First-principles data

PBE predicts that AlCdInO₄ (R3m) has an elastic tensor component C13 of 114.9 GPa, an elastic tensor component C33 of 267.2 GPa, an elastic tensor component C44 of 28.40 GPa, a Hill-averaged Poisson ratio of 0.374, an aggregate compressional wave velocity V_P of 5.817 km/s and a transverse elastic wave velocity in the polycrystal of 2.610 km/s.
LDA gives Ti4CN (I-4m2) (remark: doubtful: it includes the strain energy of another functional's geometry) an enthalpy of formation of -1.17 eV/atom.